Calculated properties

[DFT (r2SCAN)] amorphous InGaZnO_x (In/Ga/Zn molar ratio 2/3/1), In atom (bonded to 6 O; 3.58 Å from the defect) at an O vacancy (charge 0; the missing O was bonded to 1 In and 2 Ga; nearest metals In at 1.6 Å, Ga at 1.8 Å, Ga at 2.1 Å, In at 2.9 Å and In at 3.6 Å) (remark: such values missed their lab check, which had only other elements; a learned potential made the glass; the sign means little, as η is near 1): ¹¹⁵In NMR quadrupolar coupling parameter C_Q = 66 MHz, quadrupole asymmetry parameter η = 0.95
[RPBE] single Ag adatom at a close-packed step of fcc Co(100): closest Co contact distance at the base of the step = 2.70 Å, Bader partial charge at the base of the step = -0.09 e, magnitude of the Hirshfeld-partitioned spin moment at the step foot = 0.00 μ_B
[r2SCAN+rVV10] polar orthorhombic (Pca21) ZrO2 with Al on 12.5% of the cation sites and compensating vacancies on 3.12% of the O sites, (001) film at +2% biaxial strain, one quasi-random Zr28Al4O62 cell, single domain, axis 1 the long one and 3 along the polarization as counted from fluorite (remark: the polar phase is strongly distorted; a more distorted form of the stress-free polar phase is lower): frozen-ion piezoelectric stress coefficient e33 = 0.41 C m⁻², relaxed-ion minus clamped-ion piezoelectric constant e33 = -3.23 C m⁻², elastic constant C33 without internal-strain relaxation = 400 GPa
[HSE06 ΔSCF] amorphous Al2O3 on amorphous InGaZn4O7, Ga atom (bonded to 4 O at 1.81 to 1.96 Å; 2.9 Å from the defect's centre; 0.1 Å into the amorphous InGaZn4O7 from the interface) at an O vacancy with added F (charge +1; 0.3 Å into the amorphous Al2O3 from the interface) in a stack (remark: atoms' shifts narrowly missed their lab check; one small model of the interface): Ga 2p core-level shift with respect to the mean binding energy in the interior of a-InGaZn4O7 without the defect = 1.46 eV